Calculated properties

Formula & Symmetry & Functional & Result \\
\hline
tetragonal NbGdO$_4$ & - & r2SCAN & electron effective mass 3.80 mₑ \\
Zr$_2$ScSi$_2$ & P4/mbm & r2SCAN & maximum ρλ over the transport axes 23.7 ×10⁻¹⁶ Ω m²; spin polarization P of the electric current 22 % \\
CoTi$_4$ & I4/m & r2SCAN & magnetization 0.002 T; spin polarisation at the Fermi level 2 % \\
CsK(OH)I & P21/m & r2SCAN+rVV10 & average volume per atom 29.2 A^3/atom \\
Ir$_3$NiY$_2$P$_4$ & P-4m2 & r2SCAN & CIELAB lightness 69; CIE 1976 a* coordinate 5; b* -1; C* value in CIELAB color space 5 \\
C$_{13}$H$_{14}$Cl$_2$N$_4$OZn & P2/c & r2SCAN+rVV10 shifted to the HSE06 gap & n$_∞$ 1.75; optical permittivity ε$_{opt}$ 3.07; n(589 nm) 1.79; birefringence in the long-wavelength limit 0.136; birefringence at 589 nm 0.156; Abbe number 29 \\
ordered Y$_3$CSe$_{0.5}$S$_{1.5}$ & C2/m & r2SCAN & reflectivity for light of wavelength 450 nm 24 %; reflectivity for light of wavelength 550 nm 23 %; reflectivity for light of wavelength 633 nm 22 %; reflectivity for light of wavelength 650 nm 21 % \\
Tl3MnCr2S6 & C2/m & r2SCAN & EFG tensor eigenvalue V$_{zz}$ for Mn 0.98 ×10²¹ V/m²; EFG asymmetry parameter η at the Mn site 0.39; magnitude of the Mn quadrupole coupling constant 7.83 MHz; highest Mn NQR frequency 2.28 MHz; EFG tensor eigenvalue V$_{zz}$ for Cr 0.86 ×10²¹ V/m²; EFG asymmetry parameter η at the Cr site 0.04 \\